Computed values

sX-LDA run on Li2RaSiSe4 (I-42m) finished: average volume per atom = 24.6 Å3/atom
HSE06+D3(BJ) run on C6H14O5 (C2), at 1.5 GPa finished: minimum optical phonon frequency ω_min at the Γ point (imaginary modes negative) = 79.92 cm-1
v2-sregTM run on Ba5Mn5O13 (P4/m) finished: magnetic moment per atom = 0.83 Bohr magnetons per atom
r²SCAN run on FeOCl (iron oxychloride), sheet (remark: not the ground state) finished: E_vac − E_CBM = 6.52 eV
GGA-PBEsol run on Zr2N2Te (Immm) finished: E_f = -1.50 eV atom⁻¹
PET-OMAD-S (machine-learned potential) run on ordered Pd2Al1.5Ga1.5 (Pc) finished: Debye temperature (elastic) = 354.5 K
PET-OMat-S (machine-learned potential) run on Co3GeSi (Cmcm), -1.6% biaxial strain in the (001) plane finished: average volume per atom = 11.8 Å3/atom
HSE run on BaMgAg5P2 (P4/mmm) (remark: doubtful) finished: density of states within about 0.2 eV of the Fermi energy = 0.194 states/eV per atom